Calculated properties

Crystal & Space group & System & Functional & Remark & ΔE$_{sub}$ [eV] \\
\hline
Zn$_{6}$SeTe$_{5}$ & Pmm2 & substitutional Li impurity at the Zn site (LiZn) (site 1 of 4), 1-in-12 replacement & GAM & doubtful: it includes the strain energy of another functional's geometry & 0.0 \\
nickel boride Ni$_{2}$B & I4/mcm & substitutional Te impurity at the B site (TeB), 1-in-8 replacement & DFT-HSE06 & - & 2.8 \\
La-Rh-Co compound La$_{8}$Rh$_{5}$Co & I$\bar{4}$ & substitutional Pd impurity at the Rh site (PdRh) (site 1 of 2), 1-in-10 replacement & optB88-vdW & doubtful: it includes the strain energy of another functional's geometry & -0.3 \\
In4SbTe3 & I4/mmm & Br substituting for Te (site 2 of 2), 1 in 12 & r2SCAN+D3(BJ)-ATM+SOC & doubtful: it includes the strain energy of another functional's geometry & -0.5 \\
BaCuSn & P4/nmm & La substituting for Ba, 1 in 8 & DFT-r2SCAN & - & -0.5 \\
niobium sulfide Nb$_{2}$S & C2/m & substitutional Cl impurity at the S site (ClS) (site 1 of 2), 1-in-12 replacement & r2SCAN+SOC & doubtful: it includes the strain energy of another functional's geometry & 1.6 \\
Mg-La-Al compound MgLa$_{2}$Al$_{7}$ & P$\bar{4}$m2 & substitutional Si impurity at the Al site (SiAl) (site 2 of 5), 1-in-28 replacement & DFT-HSE06 & - & 0.6 \\
Mo-Ir compound MoIr$_{3}$ & P6$_{3}$/mmc & substitutional Zn impurity at the Ir site (ZnIr), 1-in-18 replacement & DFT (LDA) & doubtful: it includes the strain energy of another functional's geometry & 0.8 \\